r²SCAN gives the N_i–N_i defect pair in tetragonal CuAl$_2$ intermetallic [I4/mcm, No. 140] (θ structure, 96-site supercell, solute spacing 4.37 Å, coordination shells sharing no host atom, 4 Al around each N) a change in relaxation volume upon pair formation of 0.2 Å³, a largest shift in position of any host atom of 0.24 Å and a minimum N-Al distance of 1.88 Å. r²SCAN gives P solute at the fcc Rh Σ3 (111)[1-10] STGB (coherent twin) (with 1.33 solute atoms per square nanometre) (remark: this method missed its lab check) a segregation energy at the most stable site, relative to the most stable site in bulk Rh (negative = bound) of -0.07 eV. harmonic transition-state theory on rev-vdW-DF2 predicts that the formation of MoNI$_2$* and H* from Mo(NH)I$_2$* on the Mo/N-terminated β-Mo$_2$N(001) slab (remark: this method missed its lab check on barriers) has a log10 of the backward rate constant in site⁻¹ s⁻¹ at 300 °C and unit coverages of 2.0. HSE06 gives the point defect N$_{i}$ in bixbyite In$_2$O$_3$ [Ia-3, No. 206] (charge +1, spin 1, about C1 symmetry, nucleus: O with 1 N at 1.25 Å and 2 In at 2.19 to 2.36 Å, part of the defect, 1.25 Å from the atom with the most spin) an a$_{iso}$(¹⁷O) of -28.8 MHz, an anisotropic ¹⁷O hyperfine coupling constant b (A∥ = a + 2b) of 29.0 MHz, a ¹⁷O NQCC of -7.04 MHz, an asymmetry parameter of the electric-field-gradient (EFG) tensor of 0.34, a spin density integrated over the atom's Voronoi cell of 0.619 electrons and a s-orbital spin population in the atom's PAW sphere of 0.010 electrons. HISS + one-dimensional multiphonon theory with HSE06 coupling predicts that the point defect Ru$_{i}$ in monoclinic HfO$_2$ [P2$_1$/c, No. 14] (total magnetic moment 1 μB for q = +1 and 0 μB for q = 0) (remark: other routes probably dominate; such values missed their lab check badly, and real capture can be far faster) has a σ$_n$ (direct multiphonon, 300 K, q = +1) of 7.9e-17 cm². HSE06 gives a substitutional fluorine impurity (F_O) in an amorphous oxide of In and Zn in the atomic ratio 5:1 (relative to half a molecule each of F$_2$ and O$_2$, electron chemical potential at the CBM, O site originally bonded to In at 2.09, 2.10 and 2.16 Å) (remark: a learned potential made the glass; not checked against measurements; one site in one model; may include the glass's own relaxation) an E$_f$ (q = +1) of -1.36 eV. r2SCAN+rVV10 gives B$_2$H$_6$/RuAl(110), clean surface (not dissociated, surface concentration 1.00E14 cm-2) (remark: at best metastable, as a reacted form is lower in r2SCAN+rVV10) an adsorbate net charge from Bader analysis of -0.08 e and a change in surface work function due to the adsorbate of -0.30 eV. ωB97M-V//ωB97X-D3(BJ) predicts that the I⁻ + ZrI$_3$⁺ ion-pair channel of gas-phase ZrI$_4$ under electron impact (remark: not checked against measurements) has a 0 K thermochemical threshold energy of 7.83 eV. rev-vdW-DF2 predicts that δ-Ni$_2$Si(100) slab (cell axes b < a < c) with Ni termination and a SiH adsorbate layer (lateral cell area: 1.05 nm²) (remark: the surface itself rearranges; at best metastable in rev-vdW-DF2) has a surface work function at 17.2 adsorbates/nm² of 4.50 eV and a layer-averaged Bader charge of the adsorbates at a surface density of 17.2 nm⁻² of 0.20 e. r2SCAN+rVV10//rev-vdW-DF2 gives Ir(CH$_2$CHCH$_2$)(CO)$_3$ on Ir(211) (remark: the same calculation in rev-vdW-DF2 missed its lab check; some starts fell apart, so it may be short-lived) an E$_{ads}$ (negative if bound) of -4.72 eV and a formation energy (reference phases: Ir(s), CH$_4$(g), H$_2$O(g), H$_2$(g)) of 6.18 eV. scalar-relativistic PBE0 predicts that the chromium–copper neutral-atom pair in isolation (ΔE = E$_{pair}$ − ΣE_atom, lowest electronic state identified) (remark: not checked against measurements) has a potential energy of interaction with the atoms 0.25 Å apart of 7554.6 eV, a potential energy of interaction with the atoms 0.3 Å apart of 4873.8 eV, a potential energy of interaction with the atoms 0.35 Å apart of 3321.5 eV, a potential energy of interaction with the atoms 0.4 Å apart of 2362.7 eV, a potential energy of interaction with the atoms 0.45 Å apart of 1644.5 eV and a potential energy of interaction with the atoms 0.5 Å apart of 1149.2 eV. LDA gives wurtzite AlN with Mg on 12.5% of the cation sites and Zr on 12.5% of the cation sites (stress-free, one quasi-random Al36Mg6Zr6N48 cell) a piezoelectrically stiffened longitudinal sound velocity along the c axis of 8.91 km/s. r2SCAN with spin–orbit coupling + Boltzmann transport with a constant relaxation time gives Ti2Pd3 [Cmcm] (r2SCAN structure, axes c < b < a) (remark: the same calculation in r2SCAN missed its lab check on Hall coefficients for a constant mean free path; the mean Hall coefficient's sign depends on the scattering that is assumed) a weak-field ordinary Hall coefficient at 295 K with the magnetic field along the a axis of 1.61 ×10⁻¹⁰ m³/C, an ordinary R$_H$ (B ∥ b, B → 0, 295 K) of -1.99 ×10⁻¹⁰ m³/C, an ordinary Hall coefficient R$_0$ in the low-field limit (T = 295 K, H ∥ c, negative for electrons) of -5.57 ×10⁻¹⁰ m³/C and an ordinary Hall coefficient R$_0$ in the weak-field limit at 295 K, averaged over directions (negative for electron-like carriers) of -1.98 ×10⁻¹⁰ m³/C. r2SCAN-D4/SMD//B3LYP-D4 gives Si-Cl bond breaking in SiCl$_3$-Cl (etch species: HF$_2$⁻, solvent: water) (3 additional explicit water molecules, 1 M etchant, associative mechanism) (remark: this method missed its lab check) an overall free-energy barrier ΔG‡ (25 °C, largest climb from the reactants or any earlier minimum) of 45.3 kJ mol⁻¹ and a log10 of the pseudo-first-order Eyring rate constant per bond in s⁻¹ at 25 °C and 1 mol/L etchant of 4.9. r²SCAN predicts that an O atom (bonded to 4 In; 3.80 Å from the defect) at an O vacancy (charge +2; the missing O was bonded to 4 In; nearest metals In at 2.4 Å, In at 2.5 Å, In at 2.6 Å, In at 3.1 Å and In at 3.2 Å) in In-Ga-O in the amorphous phase (In:Ga at. ratio 3:1) (remark: not checked against measurements; a learned potential made the glass; includes a lasting rearrangement of the glass; without the cell's charged background, about 0.2 eV higher per unit of positive charge; with the core hole its sign may differ) has an initial-state ΔBE(O 1s) vs. the O mean in the defect-free film of -0.41 eV and an initial-state O 1s core-level shift (CLS) from the same atom's binding energy in the pristine structure of 0.06 eV. PBEsol ΔSCF on r2SCAN+rVV10 geometries predicts that a Sn atom (in C4H12N2Sn; bonded to 2 N, and to 2 Cl of the surface) of reacted Sn(NMe2)4 (split into C4H12Cl2N2Sn (with Cl2 from the slab, with no bond to the surface) and 2 × C2H6N (on Si)) on Cl/Si(100)-(2×1) (1 ML, one Cl per dimer atom) (coverage = 0.85/nm2) (remark: its lab check passed, but had no case like this; its calibration, in a metal, may not carry over; other products may be lower; less sure, as electrons probably drifted into a level that the hole pulls down) has an E$_B$(Sn 3d5/2) (adsorbate-free surface E$_{vac}$ = 0, calibrated to one experimental line) of 491.88 eV. HSE06 gives I on Te's site in trigonal Te [P3121] (with the pure elements as reservoirs) (remark: an unsure finite-size correction; not checked against measurements) a formation energy ΔE$_f$ with the Fermi level at the center of the bandgap of 0.53 eV, a favored charge state for the Fermi level at the gap center of 1 e, an energy of formation for net charge +1 with the electron chemical potential at the VBM of 0.17 eV and an energy of formation for net charge 0 with the electron chemical potential at the VBM of 0.80 eV. r²SCAN predicts that substitutional N at the O site in a-InGaZnO with In:Ga:Zn = 5:1:3 (O site, original bond lengths Ga–O 1.92 Å, Zn–O 2.14 Å, In–O 2.26 and 2.28 Å) (remark: a learned potential made the glass; not checked against measurements, and a related check on crystals missed; a single hole may be bound too weakly; one site in one model) has a (+/0) donor level below the conduction band of 0.39 eV, a (0/−) acceptor level below the conduction band of 0.81 eV, a (+/0) donor level above the valence band of 0.69 eV and a (0/−) acceptor level above the valence band of 0.27 eV. r2SCAN+rVV10 with PBEsol's Born charges and ε∞ gives the perovskite phase of CaZrO$_3$ (monodomain epitaxial (111) film, misfit strain 0%, P21/c symmetry, a ≤ b ≤ c in pseudocubic notation, at 0 K and constant strain) (remark: not checked against measurements) an effective out-of-plane k value over ±1 MV/cm of 39.1, a field-induced polarization perpendicular to the film at 1 MV/cm of 3.37 μC/cm² and an energy stored per unit volume at a through-thickness field of 1 MV/cm of 1.70 J/cm³. PBE0-D3(BJ)//ωB97X-D3(BJ) predicts that the electron-induced loss of a singly charged bromine cation from gas-phase TaOBr$_2$ leaving neutral TaOBr and 2 free electrons (remark: not checked against measurements; a ground state's spin is unsure) has a 0 K thermochemical threshold energy of 16.29 eV. r²SCAN predicts that the point defect C$_{i}$ in β-Ga$_2$O$_3$ [C2/m, No. 12] (in the q = +4 charge state) has a ⟨q$_{Bader}$⟩ over 3 O atoms at 1.3 Å from the defect centre of -1.27 e, a Bader atomic charge at a single O site (distance to defect centre: 2.5 Å) of -1.30 e, a partial charge q from Bader analysis of one Ga atom 2.6 Å away from the defect center, the lower in signed value of 2 types there of 1.90 e, a partial charge q from Bader analysis of one Ga atom 2.6 Å away from the defect center, the higher in signed value of 2 types there of 1.96 e, a ⟨q$_{Bader}$⟩ over 2 Ga atoms at 2.7 Å from the defect centre of 1.92 e and a Bader atomic charge at a single O site (distance to defect centre: 2.9 Å) of -1.27 e. transition-state theory on rev-vdW-DF2//r2SCAN+rVV10 gives the reaction [C4H3N]H* + HfCp(NMe2)3 → [C4H3N]Hf(C5H5)(NMe2)2* + HNMe2 (HfCp(NMe2)3 = (cyclopentadienyl)tris(dimethylamido)hafnium) at a full inhibitor layer of pyrrole (bound by pyrrole → C4H4N* + ½ H2; 4.7 per nm²) on bare W(110) (1.48 nm² cell, gas at 10 Pa) (remark: not checked against measurements; an unconfirmed saddle; with estimated vibrations) an Arrhenius activation energy of the reaction from the adsorbed state at 250 °C of 1.37 eV, a log10[k(250 °C)/s⁻¹] for the adsorbed precursor state reacting of -5.0, a log10 k$_r$ (reverse reaction, k$_r$ in s⁻¹) at 250 °C of 10.7 and a decadic logarithm of the reaction probability per incident molecule at 250 °C of -16.2. transition-state theory on rev-vdW-DF2//r2SCAN+rVV10 gives the reaction Mo(CO)6 → Mo(CO)5* + CO* at a full inhibitor layer of ethanethiol (bound by EtSH → C2H5S* + ½ H2; 5.9 per nm²), less one molecule per cell, on clean Mo(110) (10 Pa gas pressure, 1.54 nm² cell) (remark: not checked against measurements; from a constrained structure, not a true saddle; the inhibitors move aside, over an unknown barrier; the top may be a constrained point on the way into the layer; with estimated vibrations) a log10[k(250 °C)/s⁻¹] for the adsorbed precursor state reacting of -1.6. r²SCAN predicts that interstitial F (F$_{i}$) diffusion in 4H-SiC [P6$_3$mc, No. 186] (path: the lowest for long-range travel within one plane, charge -1) (remark: not checked against measurements) has a barrier height for migration of 2.36 eV.